First-principles data

Mg4GaSn4 intermetallic [I4/mmm], 119Sn Mössbauer spectroscopy | DFT-r2SCAN | isomer shift against CaSnO3 or SnO2 (Sn) 2.59 mm/s | quadrupole splitting (Sn) -0.62 mm/s | field gradient Vzz (Sn) 7.02 ×10²¹ V/m² | field gradient's asymmetry (Sn) 0.59
Mg4GaSn [C2/m], 119Sn Mössbauer spectrum | DFT-r2SCAN | isomer shift against CaSnO3 or SnO2 (Sn) 2.23 mm/s | quadrupole splitting (Sn) 0.78 mm/s | field gradient Vzz (Sn) -9.02 ×10²¹ V/m² | field gradient's asymmetry (Sn) 0.50
palladium tin phosphide Pd3Sn2P [Cmc2_1], 119Sn Mössbauer spectroscopy | DFT-r2SCAN | isomer shift against CaSnO3 or SnO2 (Sn) 2.22 mm/s | quadrupole splitting (Sn) -1.62 mm/s | field gradient Vzz (Sn) 17.6 ×10²¹ V/m² | field gradient's asymmetry (Sn) 0.83
La5Pd2Sn intermetallic [I4/mcm], 119Sn Mössbauer spectroscopy | DFT-r2SCAN | isomer shift against CaSnO3 or SnO2 (Sn) 1.81 mm/s | quadrupole splitting (Sn) 0.29 mm/s | field gradient Vzz (Sn) -3.53 ×10²¹ V/m² | field gradient's asymmetry (Sn) 0.00